Computed values

compound & symmetry & case & functional & remark & result \\
\hline
amorphous HfO2 with 6.7 OH per nm² & - & reaction [C2H3O2]* + Ru(EtCp)2 → EtCp* + [C2H3O2]Ru(EtCp)* (Ru(EtCp)2 = bis(ethylcyclopentadienyl)ruthenium) at a full inhibitor layer of acetic acid (bound by AcOH + OH* → C2H3O2* + H2O; 6.7 per nm²), less one molecule per cell,, 1.19 nm² cell & r2SCAN+rVV10 & not checked against measurements; from a constrained structure, not a true saddle; one patch of a glass that a learned potential made & transition-state energy referenced to the reactants at infinite separation 3.93 eV; ETS − EIS, with the adsorbed state as initial state (IS) 4.61 eV \\
amorphous Si3N4 with 4.3 NH2 and 4.3 NH per nm² & - & reaction N-H* + MoCl5 → N-MoCl4* + HCl at a full inhibitor layer of pinacolborane (bound by HBpin + H* → BC6H12O2* + H2; 1.7 per nm²), 1.16 nm² cell & rev-vdW-DF2//r2SCAN+rVV10 & not checked against measurements; its edge-sharing tetrahedra may be unusually reactive; one patch of a glass that a learned potential made; the slab has a lower form & transition-state energy referenced to the reactants at infinite separation 0.25 eV; ETS − EIS, with the adsorbed state as initial state (IS) 1.03 eV; ΔETS = ETS(with inhibitor) − ETS(without inhibitor), best site on each surface 1.09 eV \\
amorphous oxide of In and Ga in the atomic ratio 1:2 & - & O atom (bonded to 1 In and 2 Ga at 1.84 to 2.23 Å), melt-quench model no. 2, without defects & r²SCAN & such values missed their lab check; a learned potential made the glass & C_Q(¹⁷O) 4.34 MHz; EFG asymmetry parameter η 0.69 \\
surface reaction AlCl2F* → AlClF* + Cl* on the Al-terminated γ-TiAl(110) surface & - & - & rev-vdW-DF2 & this method puts whole depositions too far uphill & ΔEr (each adsorbed species calculated separately) 0.26 eV \\
gas-phase dissociation InMe(NEtMe)⁻ → InMe + NEtMe⁻ & - & - & ωB97M-V//ωB97X-D3(BJ) & not checked against measurements & energy of dissociation at 0 K 2.06 eV \\
CN* on Co/Si-terminated CoSi(100) & - & slab cell with a surface area of 1.17 nm² & RPBE//rev-vdW-DF2 & not checked against measurements; at best metastable in rev-vdW-DF2; a forced packing, past saturation & average formation energy ΔE_form per adsorbed species at 13.7 adsorbates/nm², with gaseous CH4, NH3 and H2 as references 4.12 eV \\
AlIr & Pm-3m, no. 221 & (100) surface, outer planes as cut: Al/Ir/Al/Ir at depths of 0.0/1.5/3.0/4.5 Å & r2SCAN+rVV10//rev-vdW-DF2 & not checked against measurements & WF 4.29 eV \\
GaInZnO4 & R3m, no. 160 & Fe-for-Zn substitution (Fe(Zn)), orientationally averaged, ordered configuration, +1 charge state with 5 unpaired electrons, without scattering by free carriers & r2SCAN + T-matrix and Boltzmann transport & this method missed its lab check on dopants that give free carriers; the defect's scattering is probably a little low; leaves out scattering by the defect's spin or reorientation; the real, disordered material conducts heat much less well & critical defect concentration for a 10% drop in κL at 300 K 2.9e+20 cm⁻³ \\
amorphous InGaZnO_x (In/Ga/Zn molar ratio 1/3/2) & - & Ga atom (bonded to 5 O; to 4 O without the defect; 2.24 Å from the defect) at an O vacancy holding one H (charge +1; as H on metal; the missing O was bonded to 3 Ga; nearest metals Ga at 1.7 Å, Ga at 2.0 Å, Ga at 2.2 Å, Ga at 3.5 Å and Ga at 3.5 Å) & r²SCAN & such values missed their lab check; a learned potential made the glass & ⁷¹Ga QCC (C_Q) -22.8 MHz; EFG asymmetry parameter η 0.62 \\
gaseous ZnMe & - & name: methylzinc & binary-encounter-Bethe (BEB) theory on Hartree-Fock orbitals with an ωB97M-V threshold & not checked against measurements & kiz (Maxwellian, Te = 2 eV) 6e-16 m³/s; kiz (Maxwellian, Te = 3 eV) 3.1e-15 m³/s; kiz (Maxwellian, Te = 5 eV) 1.4e-14 m³/s; kiz (Maxwellian, Te = 10 eV) 5.5e-14 m³/s \\
cubic GaAs & - & Ru-for-Ga substitution (Ru(Ga)), charge state +1, free-carrier scattering neglected & PBEsol (partly with r2SCAN force constants) + T-matrix and Boltzmann transport & the same calculation in r2SCAN missed its lab check on dopants that give free carriers; the defect's scattering is probably a little low; from a small supercell, whose images affect the defect strongly & lattice contribution to the thermal conductivity at 300 K with 1 × 10¹⁷ defects per cm³ 35.9 W/mK; lattice component of the thermal conductivity at 300 K with 1 × 10¹⁸ defects per cm³ 35.8 W/mK; lattice thermal conductivity at 300 K for a defect concentration of 1 × 10¹⁹ cm⁻³ 35.0 W/mK; kph (300 K, defect conc. 1e20 cm⁻³) 29.4 W/mK; κph (T = 300 K, n_def = 1 × 10²¹ cm⁻³) 16.3 W/mK \\
F-terminated Si(111) with one F per top-layer Si atom & - & etch step (*Si)SiF3 + F(g) → *Si• + SiF4(g) (F• breaking the last Si-Si back bond; once the site has reacted with 2 F2), 1.15 nm² slab cell & RPBE//r2SCAN+rVV10 & r2SCAN+rVV10 missed its lab check on barriers; an adsorbed atom starts beneath the surface; its electronic state is in doubt; no saddle was found; semilocal DFT tends to lower or remove radicals' barriers & largest cumulative energy rise from any state to a later one on the reaction and desorption pathway 0.00 eV \\